{"compound": "NiO", "space_group": "Fm-3m, no. 225", "system": "+1.5% biaxial strain parallel to (001)", "method": "HSE06", "remark": "not the ground state", "magnetization M [μB/atom]": 1.00}
{"compound": "MoVS3Se", "space_group": "P3m1, no. 156", "system": "-2.4% biaxial strain parallel to (0001)", "method": "WC", "magnetization M [μB/atom]": 0.03}
{"compound": "KFeTe2", "space_group": "C2/c, no. 15", "system": "-1.5% biaxial strain parallel to (010)", "method": "HSE06", "magnetization M [μB/atom]": 0.00}